compound & system & theory & remark & Fermi level position above the GaAs VBM where the stable charge state changes between +1 and -1 [eV] \\
\hline
regular As-As bond with an added H atom near the Al$_2$O$_3$/As-terminated GaAs(001) interface & 1.0 Å deep in GaAs, interface 1, top As-terminated GaAs(001)/Al$_2$O$_3$ interface & r2SCAN & one site in one model; includes a wider rearrangement of the stack; the same calculation in HSE06 missed its lab check & 0.02 \\